Simulation summary

* Hf₄N₄AtBr₃ [Fmm2, No. 42]: optB88-vdW (remark: doubtful: it includes the strain energy of another functional's geometry) energy of mixing ΔE_mix (reference states: HfNAt and HfNBr, both in space group Pmmn) -1.355 meV/atom
* Hf₂N₂AtBr [C2/c, No. 15]: LAK (remark: doubtful: it includes the strain energy of another functional's geometry) energy of mixing ΔE_mix (reference states: HfNAt and HfNBr, both in space group Pmmn) -8.191 meV/atom